crystal  case  method  remark  result
unsupported 6-cation-layer slab model of the rutile (P42/mnm) GeO2 (101) surface  2×1 supercell of 46 Å², on each face 1 O sites each replaced by 2 Cl  r2SCAN+rVV10  not checked against measurements  mean bond length of Cl bound to 1 cation (at the face with the lower vacuum level) 2.15 Å; mean Bader charge of Cl bound to 1 cation (at the face with the lower vacuum level) -0.47 e; average bond length of 2-fold coordinated O at the surface with the lower vacuum level 1.79 Å; ⟨q_Bader⟩ of O bound to 2 cations at the lower-E_vac surface -1.21 e; average bond length of 3-fold coordinated O at the surface with the lower vacuum level 1.93 Å; ⟨q_Bader⟩ of O bound to 3 cations at the lower-E_vac surface -1.27 e
free-standing (112) slab of tetragonal (P42/nmc) Hf0.5Zr0.5O2 with 8 cation layers  indexed with a = 3.6 Å, b = 3.6 Å, c = 5.2 Å, Hf and Zr on alternating planes, each surface with 1 × (2 Cl in place of one O) per 37 Å²  r2SCAN+rVV10  not checked against measurements; it may have no barrier to the lower form; only metastable  mean bond length of Cl bound to 1 cation (at the face with the lower vacuum level) 2.41 Å; mean Bader charge of Cl bound to 1 cation (at the face with the lower vacuum level) -0.66 e; average bond length of 3-fold coordinated O at the surface with the lower vacuum level 2.08 Å; ⟨q_Bader⟩ of O bound to 3 cations at the lower-E_vac surface -1.29 e